| compound | space group | case | functional | E_f [eV/atom] | lab value |
|---|---|---|---|---|---|
| KNa₂VO₄ | I4̄2m | - | r2SCAN | -2.4 | - |
| Tm₃Rh₈Sb₄ | Fm3̄m | - | r2SCAN | -0.8 | - |
| MoTcP₂ | P6₃/mmc | - | r2SCAN | -0.6 | - |
| AlWO5 | Pc | - | r2SCAN+rVV10 | -2.5 | - |
| Pb2TiTcO6 | C2/m | - | r2SCAN | -2.0 | - |
| MgZr₃O₄N₂ | P1 | - | r2SCAN | -2.8 | - |
| ScSiBO₅ | P2₁/c | - | r2SCAN | -3.0 | - |
| P2O5 | C2/m | - | r2SCAN+rVV10 | -2.1 | P4O10 (hexagonal, R3c): formation enthalpy = -2984 kJ/mol (single crystal, 298.15 K, relative to white phosphorus) |
| Nb₂V₄O₉ | P3₁ | - | r2SCAN | -2.6 | - |
| Fe₆O₁₁H₄ | C2 | - | r2SCAN+U+rVV10 | -1.5 | - |
| Mo3Ni2Si3 | Cmcm | - | r2SCAN | -0.4 | - |
| Zr₃PtB₃ | Cmcm | - | r2SCAN | -0.8 | - |
| InMoO₃ | R32 | - | r2SCAN+U | -1.9 | - |
| Li4CoFeS4 | Pm | - | r2SCAN | -1.1 | - |
| BaCr₂SnS₅ | P1̄ | - | r2SCAN | -1.2 | - |
| Mo₂₅Te₈ | I4/m | spin polarisation off | r2SCAN+rVV10 | 0.1 | - |